DFT (PBEsol) run on Ba3As2P4N8O6 (space group P-1, triclinic), under uniaxial strain of +2.4% in the [001] direction, other dimensions fixed finished: ΔE vs. the undeformed cell = 4.526 meV per atom, applied uniaxial stress (σ > 0 for tension) = 4.348 GPa
r2SCAN meta-GGA run on Ba3Zr2PbO9 (space group P-3m1, trigonal), -2.25% equibiaxial strain in (0001) finished: ΔE vs. the undeformed cell = 14.07 meV per atom, average in-plane stress (tensile positive) = -6.771 GPa
DFT (PBEsol) run on ordered Hf0.75Ti0.25O2 (space group C2/m, monoclinic), -1.6% equibiaxial strain in (001) finished: ΔE vs. the undeformed cell = 5.871 meV per atom, average in-plane stress (tensile positive) = -4.921 GPa
PET-OMat-S (machine-learned potential) run on Ca2PdAu (space group Fm-3m, cubic), -0.5% equibiaxial strain in (110) finished: ΔE vs. the undeformed cell = 0.294 meV per atom, average in-plane stress (tensile positive) = -0.415 GPa
r2SCAN meta-GGA run on spinel CdIn2O4 (space group Fd-3m), -2.4% biaxial strain in the (111) plane finished: ΔE vs. the undeformed cell = 12.58 meV per atom, average in-plane stress (tensile positive) = -6.151 GPa
PET-OMAD-S (machine-learned potential) run on CaF2 (space group Fm-3m), +3.38% shear strain between [001] and [110] finished: ΔE vs. the undeformed cell = 1.626 meV per atom, τ = 1.166 GPa
GFN1-xTB (tight binding) run on cooperite (platinous sulfide), +0.75% shear, axes [110] and [001] (remark: doubtful: it relaxed to a cell whose proportions differ from the given one's by over 8%) finished: ΔE vs. the undeformed cell = 0.057 meV per atom, τ = 0.138 GPa
MACE-MPA-0+D3(BJ) (machine-learned potential) run on AcAgOSe (space group P4/nmm, tetragonal), +0.5% equibiaxial strain in (110) finished: ΔE vs. the undeformed cell = 0.458 meV per atom, average in-plane stress (tensile positive) = 0.719 GPa
PET-OMat-S (machine-learned potential) run on InGa3N3As (space group Cm, monoclinic), +2% equibiaxial strain in (010) finished: ΔE vs. the undeformed cell = 7.253 meV per atom, average in-plane stress (tensile positive) = 3.778 GPa
MACE-MPA-0 (machine-learned potential) run on Ba2AlNbO6 (space group Fm-3m), +2% uniaxial strain along [111] finished: ΔE vs. the undeformed cell = 4.519 meV per atom, applied uniaxial stress (σ > 0 for tension) = 5.467 GPa
Stillinger-Weber (force field) run on ordered Zn0.5Cd0.5S0.5Se0.5 (space group Cm, monoclinic), +1% biaxial strain parallel to (001), zero out-of-plane strain finished: ΔE vs. the undeformed cell = 2.327 meV per atom, average in-plane stress (tensile positive) = 1.546 GPa
MACE-MPA-0 (machine-learned potential) run on ordered Cd0.5Zn0.5Sn0.5Ge0.5O2 (space group Pm, monoclinic), +3% shear, axes [010] and [001] finished: ΔE vs. the undeformed cell = 0.710 meV per atom, τ = 0.467 GPa
rVV10 run on FeAs2O (space group Pmc21, orthorhombic), under uniaxial strain of -3.6% in the [100] direction, other dimensions fixed (remark: doubtful: two programs disagree under rVV10) finished: ΔE vs. the undeformed cell = 9.988 meV per atom
PET-MAD-S 1.6 (machine-learned potential) run on orthorhombic Cu2GeSe3 (space group Imm2), +1% biaxial strain in the (001) plane finished: ΔE vs. the undeformed cell = 0.896 meV per atom, average in-plane stress (tensile positive) = 0.660 GPa
DFT (PBEsol) run on magnesium germanium nitride (MgGeN2) (space group R-3m, rhombohedral), -1% [11-20] uniaxial strain finished: ΔE vs. the undeformed cell = 1.212 meV per atom, applied uniaxial stress (σ > 0 for tension) = -4.200 GPa
r2SCAN meta-GGA run on ordered Ga0.5Al0.5As0.5Sb0.5 (space group P3m1, trigonal), -3.6% biaxial strain parallel to (0001), zero out-of-plane strain finished: ΔE vs. the undeformed cell = 37.16 meV per atom, average in-plane stress (tensile positive) = -6.872 GPa
PET-OMAD-S+D3(BJ) (machine-learned potential) run on AuIrS2 (space group R-3m, rhombohedral), +1% [0001] uniaxial strain finished: ΔE vs. the undeformed cell = 1.319 meV per atom, applied uniaxial stress (σ > 0 for tension) = 2.349 GPa
GFN1-xTB (tight binding) run on RuCo2NiSi8 (space group P4/mmm, tetragonal), +2% equibiaxial strain in (001) finished: ΔE vs. the undeformed cell = 1.727 meV per atom, average in-plane stress (tensile positive) = 0.907 GPa
r2SCAN+D4 run on ordered In0.25Ga0.75As (space group Pmm2, orthorhombic), -1% equibiaxial strain in (010) finished: ΔE vs. the undeformed cell = 2.237 meV per atom, average in-plane stress (tensile positive) = -1.520 GPa
r2SCAN+D3(BJ) run on La3LuO6 (space group P3m1), +3.6% uniaxial strain along [0001] finished: ΔE vs. the undeformed cell = 6.250 meV per atom, applied uniaxial stress (σ > 0 for tension) = 3.682 GPa
HSE06 hybrid DFT run on Sr3PdAs4 (space group Immm, orthorhombic), +2.4% biaxial strain parallel to (001), zero out-of-plane strain finished: ΔE vs. the undeformed cell = 11.48 meV per atom, average in-plane stress (tensile positive) = 2.679 GPa
PET-MAD-S 1.6 (machine-learned potential) run on ordered In0.5Ga0.5Sb0.75As0.25 (space group P3m1, trigonal), -3% equibiaxial strain in (0001) finished: ΔE vs. the undeformed cell = 17.09 meV per atom, average in-plane stress (tensile positive) = -3.106 GPa
PBEsol+D3 run on Ga5P4Sb (space group Imm2), -0.5% biaxial strain in the (100) plane finished: ΔE vs. the undeformed cell = 0.589 meV per atom, average in-plane stress (tensile positive) = -0.857 GPa
r2SCAN meta-GGA run on C40 moly disilicide, +2.4% biaxial strain parallel to (10-10), zero out-of-plane strain finished: ΔE vs. the undeformed cell = 25.58 meV per atom, average in-plane stress (tensile positive) = 12.10 GPa
r2SCAN meta-GGA run on Y5InN6 (space group P2/m), +2.4% biaxial strain in the (010) plane, other dimensions held finished: ΔE vs. the undeformed cell = 20.10 meV per atom, average in-plane stress (tensile positive) = 8.860 GPa
DFT (PBEsol) run on KHg2InSe4 (space group I222, orthorhombic), +4.5% shear, axes [100] and [010] finished: ΔE vs. the undeformed cell = 2.551 meV per atom, τ = 0.604 GPa
DFT-LDA run on Cd2Si2PSbAs2 (space group C2), +1% uniaxial strain along [010] finished: ΔE vs. the undeformed cell = 0.474 meV per atom, applied uniaxial stress (σ > 0 for tension) = 0.658 GPa
SOGGA11 run on ordered MgSe0.5Te0.5 (space group R-3m, rhombohedral), +1% [1-100] uniaxial strain finished: ΔE vs. the undeformed cell = 0.585 meV per atom, applied uniaxial stress (σ > 0 for tension) = 0.870 GPa
PET-OMat-S (machine-learned potential) run on zinc blende beryllium selenide, +1% equibiaxial strain in (001) finished: ΔE vs. the undeformed cell = 1.375 meV per atom, average in-plane stress (tensile positive) = 1.296 GPa
PET-OMAD-S+D3(BJ) (machine-learned potential) run on rock-salt NaBr (space group Fm-3m), +1% uniaxial strain along [110] finished: ΔE vs. the undeformed cell = 0.222 meV per atom, applied uniaxial stress (σ > 0 for tension) = 0.291 GPa
DFT-LDA run on CsHO (space group Cmc21, orthorhombic), +3% equibiaxial strain in (001) finished: ΔE vs. the undeformed cell = 4.149 meV per atom, average in-plane stress (tensile positive) = 1.355 GPa
DFT (PBEsol) run on sphalerite zinc telluride, +0.75% shear, axes [110] and [001] finished: ΔE vs. the undeformed cell = 0.154 meV per atom, τ = 0.244 GPa